1. rhombohedral MgVBr₆ (No. 148), +1.5% biaxial strain in the (0001) plane: r2SCAN a-axis length 6.563 angstrom, unit-cell edge length c 17.34 angstrom, mass per unit volume 4.271 g/cc, mean distance to the closest neighbouring atom 2.521 angstrom, minimum first-shell coordination distance d_min of Mg 2.686 angstrom, d_max from Mg to its first coordination shell 2.686 angstrom
2. C2N2O6S2 (C2/c), at 6 GPa: LDA (remark: doubtful) hole effective mass (harmonic mean over directions) 4.186 m_e
3. HfTiZr4In4 (P4/m): r2SCAN (remark: doubtful) unit-cell edge length c 3.930 angstrom
4. trigonal Ta₆C (No. 162): r2SCAN lowest zone-center optical phonon frequency (negative if imaginary) 21.56 1/cm
5. orthorhombic CdMnOS (No. 59), spins up-down-up-down: OFR2 mean density of states in a window of roughly ±0.4 eV centred on E_F 0.262 states/eV per atom, largest local magnetic moment (spin contribution) 4.020 μB
6. α-oxygen (No. 12), at 4.5 GPa: r2SCAN+D3(BJ) total magnetic moment per atom 1.0 μB/atom
7. rhombohedral Ag₃NbSeTe₃ (No. 160): MACE-MPA-0+D3(BJ) (machine-learned potential) elastic constant C44 13.56 GPa, Poisson's ratio (Hill) 0.301, longitudinal sound velocity v_l (polycrystalline) 2.659 km/s, polycrystalline transverse sound velocity 1.420 km/s, θ_D from elastic constants 151.2 K
8. N (C2/c), at 2 GPa: r2SCAN+D3(BJ) effective mass of electrons 1.44 m_e
9. full-Heusler ZrCo2Ga (Fm-3m), +2% biaxial strain in the (001) plane, other dimensions held: PBEsol+SOC total magnetic moment per atom 0.2 μB/atom
10. Sn7SSe4Te2 (R-3m): MACE-MPA-0 (machine-learned potential) cell volume per atom 29 Å³/atom
11. orthorhombic SnZrO₃ (No. 38): HSE06 optical absorption threshold at 10 per micron 3.678 eV, reflectivity R(λ = 589 nm) 15.76 %, optical constant n at 589 nm 2.317, extinction coefficient at 589 nm 0.000, optical constant n at 193 nm 2.748, extinction coefficient at 193 nm 0.883
12. monoclinic C₁₀H₁₆N₄O₄ (No. 14): GW (G0W0@PBEsol) calculated band gap 5.9 eV
13. tetragonal Cu₂MnGeS₄ (No. 121), +2% biaxial strain in the (001) plane: PBEsol cell volume per atom 19 Å³/atom
14. trigonal Ni₃CuAl₆ (No. 156), +2.25% shear strain between [1-100] and [0001]: r2SCAN calculated band gap 0.0 eV
15. tetragonal KHBr₂ (No. 140): optB88-vdW ΔH_f -1.5 eV per atom
16. rhombohedral Sr₃Nb₂O₈ (No. 166): HSE06@PBE calculated minimum vertical band gap 5.875 eV
17. rhombohedral Zr₈SiC₃ (No. 166): SevenNet-l3i5 (machine-learned potential) Voigt–Reuss–Hill shear modulus 39.93 GPa, VRH Young's modulus 105.8 GPa, elastic constant C11 190.5 GPa, elastic constant C12 77.30 GPa, elastic constant C13 61.03 GPa, elastic constant C33 141.5 GPa
18. tetragonal CdPbSeTe (No. 129): HSE06 calculated minimum vertical band gap 1.603 eV
19. orthorhombic Co₆GaAl₅ (No. 65), +1% biaxial strain in the (001) plane, other dimensions held: HSE06 calculated band gap 0.0 eV
20. Zn3HgCd6S2Te8 (P1): r2SCAN hole effective mass (harmonic mean over directions) 0.430 m_e
21. tetragonal CrOF₂ (No. 123): PBEsol (remark: not the ground state) total magnetic moment per atom 0.5 μB/atom
22. tetragonal BaZnCd₆ (No. 123): r2SCAN+SOC mean density of states in a window of roughly ±0.2 eV centred on E_F 0.458 states/eV per atom
23. tetragonal Li₂MnSiSe₄ (No. 121), +0.75% biaxial strain in the (001) plane: MS2 total magnetic moment per atom 0.6 μB/atom
24. hexagonal Sr₃PtIn₃Sn₂ (No. 189): PET-OMat-S (machine-learned potential) cell volume per atom 29 Å³/atom
25. YCuAlGa (Cmc21): PBEsol (remark: without LO-TO splitting) highest phonon wavenumber at q = 0 (without LO–TO splitting) 323 1/cm
26. orthorhombic In₂C₃P₆ (No. 65): r2SCAN mass per unit volume 3.335 g/cc, mean distance to the closest neighbouring atom 1.828 angstrom, a-axis length 3.661 angstrom, unit-cell parameter b 19.06 angstrom, unit-cell edge length c 6.446 angstrom, avg. 1NN shell distance (P site) 1.626 angstrom
27. orthorhombic Co₆HfTaTiSi₆ (No. 42): r2SCAN mean density of states in a window of roughly ±0.4 eV centred on E_F 0.483 states/eV per atom
28. SnAu2F8 (P-1): r2SCAN+D3(BJ) (remark: doubtful) effective mass of electrons 3.76 m_e
29. monoclinic AsSb₅ (No. 8): r2SCAN+D3(BJ) mean density of states in a window of roughly ±0.2 eV centred on E_F 0.050 states/eV per atom
30. keatite (SiO2) (P43212), -4.5% uniaxial strain along [110]: HSE06 calculated band gap 7.5 eV; vs measured: unstrained SiO2 (amorphous, fused silica): band gap = 9.0 eV (298 K)
31. orthorhombic ordered Hf₀.₅Zr₀.₅Cr₃N₄ (No. 69), on the lattice of HfZrTi6N8: r2SCAN mean density of states in a window of roughly ±0.4 eV centred on E_F 0.207 states/eV per atom, spin polarization ratio near the Fermi energy 13.73 %, largest local magnetic moment (spin contribution) 2.934 μB
32. monoclinic Hf₂CoSi₂ (No. 12), -1.5% biaxial strain in the (001) plane: BEEF-vdW mean density of states in a window of roughly ±0.2 eV centred on E_F 0.616 states/eV per atom